Calculated properties

With LAK with a full core hole on r2SCAN geometries, we obtain for an O atom (neighbours In at 2.05 Å (which has 5 O), In at 2.07 Å (5 O), In at 2.14 Å (4 O); 2.44 Å from the defect) at an O vacancy (charge 0; the missing O was bonded to 4 In; nearest metals In at 1.6 Å, In at 2.0 Å, In at 2.2 Å, In at 2.6 Å and Ga at 3.7 Å) in amorphous In-Ga-Zn-O (In:Ga:Zn = 4:1:1) (remark: such values missed their lab check; a learned potential made the glass; it may ionize in a larger cell) an O K-edge onset energy relative to that of the same atom in the defect-free cell of -0.19 eV and an O K-edge XAS centroid shift vs. the same atom in the defect-free structure of -0.19 eV.